Computed values

With r2SCAN+rVV10, we obtain for scandium and chlorine co-doped monoclinic ZrO2 (P21/c) with cation-site and anion-site dopant fractions of 6.25% and 3.12% respectively (stress-free, one quasi-random Zr30Sc2O62Cl2 cell) a Q_Bader(Sc), mean of 2.08 e, a Q_Bader(Zr), mean of 2.68 e, a Q_Bader(O), mean of -1.34 e and a Q_Bader(Cl), mean of -0.70 e.